formula  space group  theory  remark  energy of mixing from TeSe2 and NbSe2 in the C2/m structure [meV/atom]
Nb₃TeSe₈  C2/m, No. 12  rVV10  doubtful: the cell and its end members may not have kept one structure  72.81